Zn2BeO3 [Imm2] | r2SCAN+rVV10 | effective hole mass m$_{h}$* along the direction of smallest mass 0.57 m₀ | m$_{h}$* along the heaviest direction 17.63 m₀ | energy separation between the VBM and the opposite-spin valence band edge 0.00 eV | energy separation between the highest and second-highest valence bands at the VBM k-point 0.20 eV
Ag$_{2}$AlBS$_{4}$ [I-4] | r2SCAN+rVV10 | effective hole mass m$_{h}$* along the direction of smallest mass 0.89 m₀ | m$_{h}$* along the heaviest direction 2.15 m₀ | energy separation between the VBM and the opposite-spin valence band edge 0.00 eV | energy separation between the highest and second-highest valence bands at the VBM k-point 0.59 eV
CsLaZnS$_{3}$ [Cmcm] | r2SCAN+rVV10 | effective hole mass m$_{h}$* along the direction of smallest mass 0.83 m₀ | m$_{h}$* along the heaviest direction 11.4 m₀ | energy separation between the VBM and the opposite-spin valence band edge 0.00 eV | energy separation between the highest and second-highest valence bands at the VBM k-point 0.03 eV
LaGeS$_{3}$ [P2$_{1}$/c] | r2SCAN+rVV10 | effective hole mass m$_{h}$* along the direction of smallest mass 0.76 m₀ | m$_{h}$* along the heaviest direction 1.82 m₀ | energy separation between the VBM and the opposite-spin valence band edge 0.00 eV | energy separation between the highest and second-highest valence bands at the VBM k-point 0.56 eV